At the PET-OMat-S (machine-learned potential) level, Ti6GaAs2 in P-62m (remark: without LO-TO splitting) shows a highest zone-center phonon of 328 cm⁻¹.

At the GGA-PBEsol level, BaYCuS3 in Cmcm (+3.38% shear strain between [001] and [010]) (remark: doubtful) shows a static dielectric constant of 14.9.

According to HSE, ZrV4W in F-43m (in the unit cell of TiV4W) has a calculated band gap of 0.00 eV.

At the r²SCAN level, RbVCl6 in R-3 shows a formation energy of -1.49 eV per atom.

At the HSE06+D3(BJ) level, ordered NbSe1.5Te0.5 in P-6m2 shows a calculated band gap of 0.00 eV.

At the r²SCAN level, B8As7P in P3m1 shows a formation energy of -0.14 eV per atom.

According to N12, ScYTa2O8 in P2 has a calculated band gap of 4.12 eV.

According to GGA-PBEsol, Zr2Zn2GaGe in P-6m2 (remark: without LO-TO splitting) has a highest zone-center phonon of 261 cm⁻¹.